formula & system & theory & remark & result \\
\hline
aqueous cleavage of the Si-Si bond of Si(OSiH3)(SiH3)(OH)-SiH3 (a cluster model of silicon with oxygen) by OH⁻ & associative pathway, 3 additional explicit waters, etchant concentration 1 mol/L & PBE0-D3(BJ)/SMD//B3LYP-D4 & this method missed its lab check & Gibbs energy barrier at 25 °C (largest rise from the reactants or any minimum reached first) 53.6 kJ/mol; log10 of the Eyring rate per bond in s⁻¹ (25 °C, 1 mol/L of etchant) 3.4 \\
hydrolysis of the Si-Si bond in SiH(OH)2-SiH3 (a cluster model of silicon) in aqueous solution & 3 additional explicit water molecules, pure water, direct pathway without an adduct & LC-ωPBE-D3(BJ)/SMD//B3LYP-D4 & this method missed its lab check & Gibbs energy barrier at 25 °C (largest rise from the reactants or any minimum reached first) 110.1 kJ/mol; log10 of the Eyring rate per bond in s⁻¹ (25 °C, in pure water) -6.5 \\
hydrolysis of the Si–C bond in Si(OH)3-CH2SiH3 (a cluster model of SiC or SiCO) by water in aqueous solution & +3 explicit H2O, pure H2O, associative & ωB97M-V/C-PCM//B3LYP-D4 & this method missed its lab check & Gibbs energy barrier at 25 °C (largest rise from the reactants or any minimum reached first) 191.3 kJ/mol; log10 of the Eyring rate per bond in s⁻¹ (25 °C, in pure water) -20.7 \\
aqueous cleavage of the Si-N bond of Si(OPO(OH)2)(OH)2-NHSiH3 (a cluster model of nitride in phosphoric acid) by HF2⁻ & associative pathway, 3 additional explicit waters, etchant concentration 1 mol/L & r2SCAN-D4/SMD//B3LYP-D4 & this method missed its lab check; ωB97M-V's Si-N barriers are far below those from measured etch rates & Gibbs energy barrier at 25 °C (largest rise from the reactants or any minimum reached first) 28.4 kJ/mol; log10 of the Eyring rate per bond in s⁻¹ (25 °C, 1 mol/L of etchant) 7.8 \\
the aqueous cleavage of the Ge-Si bond of GeH2(SiH3)-SiH3 (a cluster model of SiGe) by HF with H3O⁺ & 3 further explicit waters, etchant at 1 mol/L, its parts already together, direct path with no adduct & LC-ωPBE-D3(BJ)/SMD//B3LYP-D4 & this method missed its lab check; ωB97M-V's barriers for Ge and SiGe are far above those from measured etch rates & Gibbs energy barrier at 25 °C (largest rise from the reactants or any minimum reached first) 259.7 kJ/mol; log10 of the Eyring rate per bond in s⁻¹ (25 °C, 1 mol/L of preassociated etchant) -32.7 \\
Si(OH)3-SiH3 + OH⁻ + N(CH3)4⁺ (aqueous Si–Si cleavage, Si cluster model) & 3 more waters included explicitly, 1 mol dm⁻³ etchant with its components already associated, proceeds associatively & ωB97M-V/SMD//B3LYP-D4 & this method missed its lab check & Gibbs energy barrier at 25 °C (largest rise from the reactants or any minimum reached first) 49.9 kJ/mol; log10 of the Eyring rate per bond in s⁻¹ (25 °C, 1 mol/L of preassociated etchant) 4.1 \\
aqueous cleavage of the Si-Si bond of SiH(OSiH3)(SiH3)-SiH3 (a cluster model of silicon's native oxide) by water & +3 explicit H2O, pure H2O, associative & PBE0-D3(BJ)/SMD//B3LYP-D4 & this method missed its lab check & Gibbs energy barrier at 25 °C (largest rise from the reactants or any minimum reached first) 105.7 kJ/mol; log10 of the Eyring rate per bond in s⁻¹ (25 °C, in pure water) -5.7 \\
aqueous-phase scission of the tantalum–oxygen bond in TaO(OH)2-OTaO(OH)2 (a molecular model for Ta2O5) by the OH⁻ ion & hydrolytic pathway, 1 M etchant, 3 added explicit waters & PBE0-D3(BJ)/SMD//B3LYP-D4 & this method missed its lab check; the metal has fewer neighbors than in many solids, so may react far more easily than its film; the metal may hold too few waters; ωB97M-V's barriers on metals are below measured ones; forms with a further bridge, which can be much lower, were left out & Gibbs energy barrier at 25 °C (largest rise from the reactants or any minimum reached first) 63.6 kJ/mol; log10 of the Eyring rate per bond in s⁻¹ (25 °C, 1 mol/L of etchant) 1.7 \\
aqueous-phase reaction of Si(OH)2F-OH with F⁻ that breaks the Si–O bond & associative pathway, 3 additional explicit waters, etchant concentration 1 mol/L & r2SCAN-D4/SMD//B3LYP-D4 & this method missed its lab check & Gibbs energy barrier at 25 °C (largest rise from the reactants or any minimum reached first) 65.3 kJ/mol; log10 of the Eyring rate per bond in s⁻¹ (25 °C, 1 mol/L of etchant) 1.3 \\
aqueous oxidation of the Si-Si bond of SiH2(OH)-SiH2BH3⁻ (a cluster model of boron-doped silicon) by H2O2 & 3 additional explicit water molecules, 1 M etchant, stepwise oxidation, alternative to the lowest pathway found & PBE0-D3(BJ)/SMD//B3LYP-D4 & this method missed its lab check & Gibbs energy barrier at 25 °C (largest rise from the reactants or any minimum reached first) 110.0 kJ/mol \\
Si-O bond-breaking step in wet etching of low-k SiCOH (modeled by the Si(CH3)(OH)2-OH cluster) by HF in water & associative alternative to the lowest reaction path identified, at 1 M etchant with 3 more explicit waters & PBE0-D3(BJ)/SMD//B3LYP-D4 & this method missed its lab check & Gibbs energy barrier at 25 °C (largest rise from the reactants or any minimum reached first) 76.7 kJ/mol \\
HF2⁻-induced splitting of the Si–N bond of the water-solvated silicon nitride cluster SiH(OH)2-NHSiH3 & associative alternative to the lowest reaction path identified, at 1 M etchant with 3 more explicit waters & LC-ωPBE-D3(BJ)/SMD//B3LYP-D4 & this method missed its lab check; ωB97M-V's Si-N barriers are far below those from measured etch rates & Gibbs energy barrier at 25 °C (largest rise from the reactants or any minimum reached first) 66.3 kJ/mol \\
the aqueous cleavage of the Si-Sb bond of SiH2(OH)-SbH2 (a cluster model of antimony-doped silicon) by OH⁻ & 3 further explicit waters, etchant at 1 mol/L, an alternative to the lowest path found, direct path with no adduct & ωB97M-V/SMD//B3LYP-D4 & this method missed its lab check & Gibbs energy barrier at 25 °C (largest rise from the reactants or any minimum reached first) 61.5 kJ/mol \\
the aqueous oxidation of the Si-H bond of Si(OSiH3)3-H (a cluster model of silicon's native oxide) by H2O2 with H3O⁺ & 3 further explicit waters, etchant at 1 mol/L, its parts already together, an alternative to the lowest path found, one-step oxidation & LC-ωPBE-D3(BJ)/SMD//B3LYP-D4 & this method missed its lab check & Gibbs energy barrier at 25 °C (largest rise from the reactants or any minimum reached first) 149.4 kJ/mol \\
aqueous cleavage of the Zn-O bond of Zn(OH)(H2O)2-OZn(OH)(H2O)2 (a cluster model of an oxide of In, Ga, Zn or Sn, such as IGZO or ITO) by two HF & pathway with the new ligand coordinating to the metal first, 3 additional explicit waters, preformed etchant complex at 1 mol/L & LC-ωPBE-D3(BJ)/SMD//B3LYP-D4 & this method missed its lab check; the metal has fewer neighbors than in many solids, so may react far more easily than its film; the metal may hold too few waters; ωB97M-V's barriers on metals are below measured ones; forms with a further bridge, which can be much lower, were left out & Gibbs energy barrier at 25 °C (largest rise from the reactants or any minimum reached first, even off the path) 37.6 kJ/mol; log10 of the Eyring rate per bond in s⁻¹ (25 °C, 1 mol/L of preassociated etchant) 6.2 \\
aqueous cleavage of the Ge-Si bond of Ge(OSiH3)(SiH3)2-SiH3 (a cluster model of SiGe under its native oxide) by HF & 3 additional explicit water molecules, 1 M etchant, direct pathway without adduct formation & ωB97M-V/SMD//B3LYP-D4 & this method missed its lab check; ωB97M-V's barriers for Ge and SiGe are far above those from measured etch rates & Gibbs energy barrier at 25 °C (largest rise from the reactants or any minimum reached first) 153.5 kJ/mol; log10 of the Eyring rate per bond in s⁻¹ (25 °C, 1 mol/L of etchant) -14.1; log10 of the second-order Eyring rate constant per bond in L mol⁻¹ s⁻¹ (25 °C, dilute limit) -14.1 \\
aqueous Si etch reaction in which water assisted by the F⁻ ion splits the Si-Si bond of the model cluster SiH(SiH3)2-SiH3 & associative pathway, 3 additional explicit waters, etchant concentration 1 mol/L & PBE0-D3(BJ)/SMD//B3LYP-D4 & this method missed its lab check & Gibbs energy barrier at 25 °C (largest rise from the reactants or any minimum reached first) 121.3 kJ/mol; log10 of the Eyring rate per bond in s⁻¹ (25 °C, 1 mol/L of etchant) -8.5 \\
cleavage of the Si–Si bond in the Si cluster model SiHF2-SiH3 by aqueous F⁻ & associative pathway, 3 additional explicit waters, etchant concentration 1 mol/L & r2SCAN-D4/SMD//B3LYP-D4 & this method missed its lab check & Gibbs energy barrier at 25 °C (largest rise from the reactants or any minimum reached first) 61.4 kJ/mol; log10 of the Eyring rate per bond in s⁻¹ (25 °C, 1 mol/L of etchant) 2.0 \\
Si–Si bond rupture in aqueous medium with HF as the etching species (silicon represented by the cluster Si(SiH3)(OH)F–SiH3) & associative alternative to the lowest reaction path identified, at 1 M etchant with 3 more explicit waters & ωB97M-V/C-PCM//B3LYP-D4 & this method missed its lab check & Gibbs energy barrier at 25 °C (largest rise from the reactants or any minimum reached first) 89.4 kJ/mol \\
Si-N bond breaking by H3PO4 (aqueous, SiO_xN_y cluster model Si(NHSiH3)(OSiH3)(OH)-NHSiH3) & associative pathway, 3 additional explicit waters, etchant concentration 1 mol/L & PBE0-D3(BJ)/SMD//B3LYP-D4 & this method missed its lab check; ωB97M-V's Si-N barriers are far below those from measured etch rates & Gibbs energy barrier at 25 °C (largest rise from the reactants or any minimum reached first) 44.9 kJ/mol; log10 of the Eyring rate per bond in s⁻¹ (25 °C, 1 mol/L of etchant) 4.9 \\
aqueous cleavage of the Si-N bond of SiF-NH at a corner of the cage Si4(NH)6, whose other corners bear H (a cluster model of silicon nitride) by water & in pure water, 3 extra waters treated explicitly, associative pathway other than the most favorable one found & LC-ωPBE-D3(BJ)/SMD//B3LYP-D4 & this method missed its lab check; ωB97M-V's Si-N barriers are far below those from measured etch rates & Gibbs energy barrier at 25 °C (largest rise from the reactants or any minimum reached first) 77.1 kJ/mol \\
the aqueous oxidation of the Si-Si bond of SiH2(OH)-Si(SiH3)(GeH3)2 (a cluster model of SiGe) by HO2⁻ & 3 further explicit waters, etchant at 1 mol/L, multistep oxidation & ωB97M-V/C-PCM//B3LYP-D4 & this method missed its lab check & Gibbs energy barrier at 25 °C (largest rise from the reactants or any minimum reached first) 25.1 kJ/mol; log10 of the Eyring rate per bond in s⁻¹ (25 °C, 1 mol/L of etchant) 8.4 \\
NH3-facilitated water attack on cluster-modeled InP (In(OH)2(H2O)-PH2) with In-P bond rupture in an aqueous medium & 1 M etchant, 3 extra explicit solvent waters, competing path to the lowest found, bond from metal to incoming group forms first & LC-ωPBE-D3(BJ)/SMD//B3LYP-D4 & this method missed its lab check; the metal has fewer neighbors than in many solids, so may react far more easily than its film; the metal may hold too few waters; ωB97M-V's barriers on metals are below measured ones & Gibbs energy barrier at 25 °C (largest rise from the reactants or any minimum reached first) 93.9 kJ/mol \\
Si–O bond cleavage in Si(OH)3-OHf(OH)3 (hafnium silicate cluster model) by HF with H3O⁺ in aqueous solution & associative route in 1 M pre-associated etchant with 3 extra explicit solvent waters, an alternative to the lowest-lying route located & ωB97M-V/SMD//B3LYP-D4 & this method missed its lab check; the metal has fewer neighbors than in many solids, so may react far more easily than its film; the metal may hold too few waters; forms with a further bridge, which can be much lower, were left out & Gibbs energy barrier at 25 °C (largest rise from the reactants or any minimum reached first) 67.5 kJ/mol \\